Calculated properties

DFT-PBEsol run on LuZr₃ in P4/mmm, No. 123 finished: cell volume per atom = 23.3 Å³/atom